At the BLYP level, FeNiPt [Imm2] shows a formation energy of -0.18 eV atom⁻¹.